Ni3AuN in Pm-3m was studied in DFT-r2SCAN, where its magnetic moment on the nickel atom equals 0.26 Bohr magnetons and its magnetic moment on the nitrogen atom equals 0.08 Bohr magnetons. TiPdZnIn in F-43m was studied in DFT-r2SCAN, where its plasma frequency ωp equals 4.18 eV, its Fermi velocity vF (rms) equals 4.81 ×10⁵ m/s and its electrical resistivity times electron MFP equals 13.8 ×10⁻¹⁶ Ω m². GaGe3Cl7 in C2/m was studied in DFT-HSE06, where its calculated VBM–CBM gap equals 3.01 eV. SrCoTeO5 in C2/c was studied in r²SCAN+U, where its average partial charge on strontium by Bader partitioning equals 1.67 e, its average partial charge on cobalt by Bader partitioning equals 1.38 e, its average partial charge on tellurium by Bader partitioning equals 3.46 e and its average partial charge on oxygen by Bader partitioning equals -1.30 e. Within DFT-HSE06, AcNiOsO6 in P312 is found to have a calculated smallest valence-to-conduction band separation at the same k-point of 1.41 eV. Gd3Mg3CuAl2 in P-62m was studied in DFT-r2SCAN, where its electric field gradient Vzz at Gd equals -10.2 ×10²¹ V/m², its Gd quadrupolar asymmetry parameter ηQ equals 0.84, its absolute value of eQV_zz/h at the gadolinium nucleus equals 312 MHz, its highest Gd NQR frequency equals 173 MHz, its electric field gradient Vzz at Mg equals -0.11 ×10²¹ V/m² and its Mg quadrupolar asymmetry parameter ηQ equals 0.88. Within DFT-r2SCAN, ScWC2 in R-3m is found to have an electric field gradient Vzz at Sc of 0.89 ×10²¹ V/m², a Sc quadrupolar asymmetry parameter ηQ of 0.00, an absolute value of eQV_zz/h at the scandium nucleus of 4.75 MHz, a highest Sc NQR frequency of 1.02 MHz, an electric field gradient Vzz at W of -18.6 ×10²¹ V/m² and a W quadrupolar asymmetry parameter ηQ of 0.00. Mg2ScPaS6 in R3 was studied in DFT-r2SCAN, where its r2SCAN band gap before spin-orbit correction equals 2.12 eV. Pd9In2Sb in P4/mmm was studied in DFT-r2SCAN, where its formation energy per atom equals -0.46 eV/atom. CaCo3Pd4O12 in Im-3 was studied in r²SCAN+U, where its Co–O nearest-neighbor distance equals 1.90 Å, its Pd–O nearest-neighbor distance equals 2.02 Å and its Ca–O nearest-neighbor distance equals 2.68 Å. Within DFT-r2SCAN, Nd2Zn5Sn in Cmcm is found to have an average partial charge on neodymium by Bader partitioning of 1.46 e, an average partial charge on zinc by Bader partitioning of -0.36 e and an average partial charge on tin by Bader partitioning of -1.11 e. NaTlP2O6 in C2/c was studied in DFT-r2SCAN, where its hole eff. mass (9° from ab-plane normal) equals 1.4 m₀, its hole effective mass at 9 degrees from the crystallographic a direction equals 3.3 m₀ and its hole effective mass along [010] equals 13 m₀. Within DFT-r2SCAN, NaTl3W2O8 in P-3m1 is found to have an electron effective mass mn* (density of states) of 1.7 m₀, a Nc at 300 K of 5.5e+19 cm⁻³, an energy offset of the second conduction band from the first of 0.58 eV, an effective mass of a hole (m*h) of 1.1 m₀, a density-of-states mass md* for holes of 1.3 m₀ and a valence band effective density of states Nv at 300 K of 3.6e+19 cm⁻³. Within r²SCAN+rVV10 shifted to the HSE06 gap, CaLaAuSe3 in Cmcm is found to have a refractive index along the a axis at 589 nm of 3.16, a refractive index nb at 589 nm of 3.27 and a refractive index for 589 nm light polarised parallel to the c-axis of 3.11. Within DFT-r2SCAN, Zr6Sn2Si in P-62m is found to have a bare conduction-electron plasma energy Ep of 2.66 eV, a lowest principal unscreened plasma frequency of 1.63 eV, a lowest bulk plasmon energy of 16.36 eV, a LSPR quality factor −ε′/ε″ (λ = 633 nm) of 0.25, an absorptance averaged over the solar spectrum in the opaque limit of 46 % and a visible light transmittance of a 10 nm film of 35 %. Ni4Ge3Te in Pmm2 was studied in DFT-r2SCAN, where its orbital-resolved DOS at EF for Ni 3d (eV⁻¹ per Ni atom) equals 0.72, its orbital-resolved DOS at EF for Ge 4s (eV⁻¹ per Ge atom) equals 0.075, its orbital-resolved DOS at EF for Ge 4p (eV⁻¹ per Ge atom) equals 0.40, its orbital-resolved DOS at EF for Te 5s (eV⁻¹ per Te atom) equals 0.055 and its orbital-resolved DOS at EF for Te 5p (eV⁻¹ per Te atom) equals 0.42. Within DFT-r2SCAN, sodium europium molybdate in I-4 is found to have an electric field gradient Vzz at Na of -0.35 ×10²¹ V/m², a Na quadrupolar asymmetry parameter ηQ of 0.00, an absolute value of eQV_zz/h at the sodium nucleus of 0.890 MHz and a highest Na NQR frequency of 0.445 MHz. Within DFT-r2SCAN, Pd2Pt9Au in P4/mmm is found to have a calculated VBM–CBM gap of 0.00 eV. Within DFT-r2SCAN, CsBe2PH2 in Cmcm is found to have an effective hole mass parallel to a of 0.69 m₀ and a hole effective mass along [001] of 2.1 m₀. Within r²SCAN+rVV10, BaLaSb2Te6 in P21/c is found to have a CBM effective mass of 0.21 m₀. Within DFT-r2SCAN, RhCu6Zn in P-6m2 is found to have an imaginary part of the dielectric constant due to interband transitions at 3 eV of 9.8 and an imaginary part of the dielectric constant due to interband transitions at 5 eV of 6.3. Within DFT-r2SCAN, SrCa2MoO6 in P21/c is found to have a second-order elastic constant C46 of -2.3 GPa. Within DFT-r2SCAN, Ta2RuB2 in P4/mnc is found to have a smallest boron–boron separation d_min of 1.88 Å, a Ru–B nearest-neighbor distance of 2.38 Å and a Ta–B nearest-neighbor distance of 2.40 Å. Within DFT-r2SCAN, K3HgNp2O9 in P-3m1 is found to have a Np spin moment magnitude (with SOC) of 0.47 Bohr magnetons. Within r²SCAN+U, CaCr2O2(PO4)2 in Fddd is found to have a relative change in magnetic moment per unit volumetric strain, (dM/M)/(dV/V) of 0.16 and an incompressibility K of 131 GPa. Within DFT-r2SCAN, Pt8Cu3B2 in C2/m is found to have an electric field gradient Vzz at B of 1.00 ×10²¹ V/m², a B quadrupolar asymmetry parameter ηQ of 0.16, an absolute value of eQV_zz/h at the boron nucleus of 0.985 MHz and a highest B NQR frequency of 0.495 MHz. Within r²SCAN shifted to the HSE06 gap, AuScS2 in R3m is found to have a refractive index perpendicular to the c axis at 589 nm of 3.35 and a refractive index for 589 nm light polarised parallel to the c-axis of 3.78. LiGdAuIn in F-43m was studied in DFT-r2SCAN, where its splitting between the top valence band and the next same-spin band equals 0.38 eV. SrRhZnSi2 in I-4m2 was studied in DFT-r2SCAN, where its real part of the dielectric function at 633 nm equals -0.45 and its imaginary part of the dielectric constant at a wavelength of 633 nm equals 6.2. Within r²SCAN+U, LaFeO3 in Imma is found to have a per-atom electron population of the occupied La(5d) states of 1.2, an occupied La 5d band centre relative to the VBM of -3.04 eV, a per-atom electron population of the occupied La(4f) states of 0.2, an occupied La 4f band centre relative to the VBM of -2.19 eV, a per-atom electron population of the occupied Fe(3d) states of 5.7 and an occupied Fe 3d band centre relative to the VBM of -5.51 eV. Sc3Ru2RhGa3 in P-62m was studied in DFT-r2SCAN, where its second-order elastic constant C11 equals 184 GPa, its second-order elastic constant C12 equals 149 GPa, its second-order elastic constant C13 equals 109 GPa, its second-order elastic constant C33 equals 144 GPa and its second-order elastic constant C44 equals 57.0 GPa. Within DFT-r2SCAN, Ba3Pd2Zn3 in Cmcm is found to have an imaginary part of the dielectric constant due to interband transitions at 0.5 eV of 72, an imaginary part of the dielectric constant due to interband transitions at 0.75 eV of 42, an imaginary part of the dielectric constant due to interband transitions at 1 eV of 32, an imaginary part of the dielectric constant due to interband transitions at 1.25 eV of 27, an imaginary part of the dielectric constant due to interband transitions at 1.5 eV of 20 and an imaginary part of the dielectric constant due to interband transitions at 2 eV of 12.